Calculated properties

| Formula | Symmetry | Case | Method | Remark | Magnetic moment [μB/atom] |
|---|---|---|---|---|---|
| Co3Pt2Ni4 | - | (100) film, about 11 Å thick (on the ordered crystal's own axes), with Fe for the outermost Ni | DFT (PBEsol) | - | 1.17 |
| cubic CaFe3O4 | Pm-3m | - | hybrid DFT (HSE06) | - | 1.50 |
| tetragonal CaNiO3 (100) surface | I4/mcm | 10.1 Å slab | DFT (r2SCAN) | - | 0.18 |
| monoclinic SrMgCuF8 | Cm | - | r²SCAN0 | - | 0.09 |
| orthorhombic Mn3Al2B2 (100) surface | Cmmm | 5.7 Å slab | DFT (r2SCAN) | - | 1.22 |
| cubic Mn4FeRu3Ni4Ga4 | P-43m | - | DFT (LDA) | - | 0.97 |
| monoclinic Co2Ni3 | C2/m | - | r²SCAN+rVV10 | - | 1.18 |
| triclinic Ba3FeC4 | P-1 | - | HSE12 | - | 0.14 |
| tetragonal SmRu2Ge2 | I4/mmm | - | DFT (PBEsol) | - | 1.14 |
| HoSb | Fm-3m | (110) surface, 4.3 Å film | DFT (LDA) | - | 1.92 |
| orthorhombic CoPd3Ni3 | Imm2 | - | DFT (r2SCAN) | - | 0.77 |
| Sr2MnO3F | P4/nmm | (100) surface, 7.6 Å film | DFT (r2SCAN) | not the ground state | 0.57 |
| tetragonal CrSnO4 (100) surface | I-4m2 | 3.8 Å slab | HISS | - | 0.33 |
| trigonal BaCoO2 (10-10) surface | P3121 | 16.4 Å slab | hybrid DFT (HSE06) | - | 0.75 |
| layered perovskite Sr2VO4 (100) surface | - | 3.8 Å slab | DFT (r2SCAN) | - | 0.14 |
| tetragonal Ti4FeZn (110) surface | P4/mmm | 4.2 Å slab | PBEsol+SOC | - | 0.25 |